Calculated properties

formula; symmetry; system; theory; remark; result
YSc5N6; C2/m; (131) surface; r²SCAN; -; surface energy 1.26 J m⁻²
Mg5P3I; Pmma; -; HSE; -; "calculated E_g (direct) 2.37 eV; calculated E_g^SOC 2.24 eV"
orthorhombic LuYCo₂C₂; Pmmm, orthorhombic; -; r²SCAN; -; total magnetic moment per atom 0.00 μB per atom
ZrRuP2; Pbcn; -; r2SCAN+rVV10; -; "mass density 6.61 g/cm3; energy relative to competing phases 124 meV per atom; cohesion energy 5.94 eV atom⁻¹; density of states at the Fermi energy 0.19 per eV per atom"
rhombohedral GdIBr; R3m, rhombohedral; -; r2SCAN+rVV10; -; mean atomic volume 33.1 Å3/atom
cubic ordered In₀.₂₅Al₀.₇₅P; P4̄3m, cubic; -; AFQMC on cohesion (with the RPA's size correction); -; "E_coh (AFQMC) 4.06 eV atom⁻¹; proportion of the cohesion energy arising from correlation effects 40 %"
orthorhombic SrMn₃O₄; Pmmm, orthorhombic; -; r2SCAN+U; -; mean atomic volume 12.5 Å3/atom
CeScCdH7; P-1; -; r2SCAN+rVV10; the magnetic order is undecided; total magnetic moment per atom 0.10 μB per atom